First-principles data

## cesium scandium thallium chloride (Cs2ScTlCl6) [Fm-3m]
PBEsol results
isotropic shear modulus μ (Hill approximation): 5.41 GPa
Hill-averaged Young's modulus: 15.01 GPa
elastic stiffness c11: 49.64 GPa
elastic stiffness c12: 8.34 GPa
elastic stiffness c44: 1.16 GPa
VRH Poisson's ratio: 0.387